V$_2$MnK$_2$O$_7$ in C2/c by r2SCAN+rVV10 → formation energy -2.50 eV/atom
SiC$_3$ in P6$_3$mc by r2SCAN → bulk modulus B$_0$ 161 GPa
AlLaN$_2$ in P2$_1$/c by HSE06 → total (electronic + ionic) dielectric constant 32.2
PdLi$_3$ in Fm$\bar{3}$m by r2SCAN → bulk modulus B$_0$ 38 GPa
Nb$_3$Al$_7$Ga$_4$MgO$_{24}$ in Cm by r2SCAN (remark: without LO-TO splitting) → highest-frequency Γ mode without LO–TO splitting 879 1/cm
Nb$_3$Bi$_2$Te$_5$ in I$\bar{4}$3m, temperature: 600, bands: hse06, carriers: holes, doping: 19 by AMSET without the carriers' screening of phonons (r2SCAN's bands fitted to HSE06's, with spin-orbit coupling) → AMSET-predicted Seebeck coefficient α at n$_h$ = 10¹⁹ cm⁻³ and T = 600 K 460 uV/K, maximum p-type power factor at 600 K from AMSET 86.7 μW/(cm K²), peak thermoelectric power factor (PF) for holes along the most favorable axis calculated with AMSET at 600 K 86.7 μW/(cm K²), AMSET p-type PF_best/PF_worst at 600 K and the optimal doping for the best axis 1.0, ZT_max (p-type, T = 600 K, κ$_{ph}$ assumed) 2.17
Ag$_6$MgLi in Fm$\bar{3}$m, spin-orbit: if heavy by r2SCAN → phonon-limited resistivity at room temperature along the most conductive direction (r2SCAN, with any spin-orbit correction) 3.41 micro-ohm cm, r2SCAN electrical resistivity anisotropy ratio (max/min, including any SOC correction) 1.00, electrical resistivity due to phonon scattering at 77 K in the Ziman approximation, using r2SCAN with any correction for spin-orbit interaction 0.62 micro-ohm cm, phonon-limited TCR at room temperature (r2SCAN, including any SOC correction) 0.356 % per K, Drude relaxation time at room temperature 21.5 fs, intraband plasma energy at the r2SCAN level 8.18 eV
chalcopyrite SnMgSb$_2$, temperature: 300 by Boltzmann equation in r2SCAN+rVV10 → average κ$_L$ at room temperature (BTE, r2SCAN) 7.76 W/mK, κ$_{lat}$ along the lowest-conductivity axis (T = 300 K, BTE, r²SCAN) 7.72 W/mK, r2SCAN Boltzmann-transport lattice thermal conductivity anisotropy (highest/lowest direction) at room temperature 1.02, average phonon broadening relative to mode frequency at room temperature from the BTE with the r2SCAN functional 0.93 %, fractional contribution of intermode tunnelling to κ$_{ph}$ at room temperature from the phonon Boltzmann equation in r2SCAN 0.98 %
Th$_3$YSi$_8$ in P$\bar{4}$m2 by PBEsol → modulus of elasticity in shear 45 GPa, E 118 GPa
Hf$_4$CN$_3$ in R$\bar{3}$m by r2SCAN → atomic volume 11.8 A^3/atom
Nb$_4$MgLi$_2$O$_8$ in R$\bar{3}$m by HSE06 → formation energy -2.52 eV/atom
(302) CuTe$_2$ surface in Pa$\bar{3}$ by LDA (remark: perhaps lowered by a distortion) → surface formation energy 0.47 J/m²
ZrSe$_2$O$_6$ in P2$_1$/c by r2SCAN+rVV10 → formation energy -1.82 eV/atom [measured: ZrSe2O6 (phase not stated): formation enthalpy -1609.5 kJ/mol (298.15 K, HF solution calorimetry)]
InAl$_{2}$BiSb$_{2}$ in P$\bar{4}$m2 by r2SCAN+rVV10 → formation energy -0.13 eV/atom
(0001) Ag$_3$Sr$_6$TlTe$_{14}$ surface in P6$_3$/mcm by r2SCAN+rVV10 (remark: may be polar) → surface formation energy 0.56 J/m²
Tc$_2$TiTe in Fm$\bar{3}$m by r2SCAN → total magnetic moment per atom 0.00 μ_B/atom